DFT results

* Fe-Co-Pt compound Fe2CoPt3, thin film exposing the (010) face, t_film ≈ 11 Å, surface ∥ parent {110}_tet: HSE WF 4.75 eV
* Ba-Au compound BaAu2 in I41/amd, (110)-oriented surface, 4.7 Å thick: GGA-PBEsol WF 2.86 eV
* tellurium tetrabromide (TeBr4) in P-1, neutral point defect Te_i, supercell of 30 atoms: rVV10 calculated width of the largest electronic gap close to EF 1.146 eV, calculated E_LUMO − E_HOMO 1.146 eV
* AgAsO2 in C2: MACE-MPA-0 (machine-learned potential) cell volume per atom 18.2 Å^3/atom